Simulation summary

compound & symmetry & case & theory & remark & result \\
\hline
vacuum-separated ZrO₂ (001) slab containing 4 cation planes and constructed from the non-centrosymmetric orthorhombic structure (space group Pca2_1) & - & c as the polar axis, each termination takes up 2 H₂O per cell of area 27 Å², terminations named for their as-cleaved polarity & LDA on r2SCAN+rVV10 geometries & not checked against measurements & relative energy of the parent bulk polymorph, referenced to bulk monoclinic P21/c 40.1 meV per cation \\
dissociative attachment process e + AsH₂(SiH₃) → H⁻ + AsH(SiH₃) in the gas phase & - & - & ωB97M-V//ωB97X-D3(BJ) & not checked against measurements & thermodynamic energy threshold E_thr at 0 K 2.31 eV \\
gas-phase reaction Al(N(CH3)2)(CH3)2 → Al(CH3)2 + N(CH3)2 & - & - & a collision-limit estimate on CCSD(T)//PBE0-D3(BJ) with Lindemann falloff & not checked against measurements & log10(k_max / s⁻¹) at 300 °C in 100 Pa N₂, with k_max an upper bound on the rate constant -17.2 \\
SiH(CH₃)₃* → SiH(CH₃)₂* + CH₃* on Mo(110) & - & - & harmonic transition-state theory on rev-vdW-DF2 & this method missed its lab check on barriers; it probably has a faster way to split & lg(k_fwd/s⁻¹) at 200 °C 4.6; lg(k_fwd/s⁻¹) at 300 °C 5.7; lg(k_fwd/s⁻¹) at 400 °C 6.5; log10 of the reverse reaction rate per site in s⁻¹ at unit coverages and 300 °C -8.3; log10 of the fraction of gas-phase collisions with the surface that lead to reaction at 300 °C -6.4 \\
supported In_5 cluster on a graphene sheet & - & lowest in energy among the flat-lying isomers & r2SCAN+rVV10 & - & shortest In-In distance in the cluster 2.86 Å; min. distance to a surface carbon atom 3.34 Å; sum of the Bader charges of the cluster atoms 0.35 e; net spin magnetisation of the cluster by Hirshfeld partitioning 1.2 μB; adhesion energy from a single-point free-cluster reference at the supported geometry (positive if bound) 0.86 eV \\
SiHMe3 adsorbed on Si(100)-(2×1), with one NH2 and one H on each dimer, and every NH2 on the same side of the row & - & molecular adsorbate, areal density 0.85 nm⁻² & rev-vdW-DF2//r2SCAN+rVV10 & not checked against measurements & adsorbate binding energy Eb (more negative = stronger binding) -0.37 eV \\
single Co adatom on a free-standing pristine 1T-ZrS₂ monolayer & - & as adsorbed, periodic sheet model with 48 atoms & r2SCAN+rVV10 & the spin state depends on the k-mesh & E_HOMO vs. vacuum level on the side with the atom -5.18 eV; energy of the lowest unoccupied state referenced to the atom-side vacuum level -5.06 eV \\
bare α-Al2O3(0001) & - & surface Al atom (bonded to 3 O, and to N of the adsorbate; 0.3 Å above the adsorbate-free surface's top heavy atom) beside reacted SiH3(NEt2) (split into C4H12NSi (on Al and O) and H (on Al)), coverage 0.73 per nm² & r2SCAN ΔSCF on r2SCAN+rVV10 geometries & its lab check passed, but had no case like this; other products may be lower & binding energy offset of the aluminum 2p3/2 photoemission peak from the substrate's own peak -0.55 eV; Al 2p3/2 initial-state shift vs. the substrate line -0.76 eV; final-state (screening) contribution to the Al 2p3/2 binding energy shift from the substrate line 0.21 eV \\
InGaZnO₄ & P2/m & pair made of H in an interstitial position and a Ga monovacancy, ordered-cation model, N↑ − N↓ equivalent to 1 μB at q = -1 and 0 μB at q = -2 & r2SCAN & one charge is never the lowest (negative U); from an extrapolated curve; such barriers missed their lab check, and real ones can be far lower & classical barrier for hole capture at charge state -2 (configuration-coordinate diagram) 0.05 eV \\
P6_3mc GaN with a substitutional O_N concentration of 6.1×10²⁰ cm⁻³ (1.39% of N sites) & - & neutral dopants in a periodic supercell, undoped r2SCAN lattice parameters, without SOC & r2SCAN & not checked against measurements & n/ND 1 \\
W(110) whose terrace holds 8.0 O atoms per nm² & - & etch step *WO2 + *O → WO3(g) (the W is an adatom, and takes O from the terrace), 1.13 nm² supercell & r2SCAN+rVV10 & not checked against measurements & net reaction energy after product desorption 5.95 eV; reaction energy to the adsorbed products, before desorption 0.15 eV; desorption energy of the product molecule 5.81 eV; E(adsorbed product, lowest form found) − E(reactant state) 0.00 eV; product desorption energy, starting from its lowest-energy adsorption mode found 5.95 eV \\
Cu & Fm-3m & uniaxial tension along [111] superimposed on a constant hydrostatic tensile stress of 2 GPa, other stress components relaxed, stress and strain relative to the hydrostatic state & r2SCAN & not checked against measurements; in r2SCAN an instability sets in before the peak & ideal tensile strength (first maximum of the true stress) 22.2 GPa; engineering tensile strain at peak stress 22.5 % \\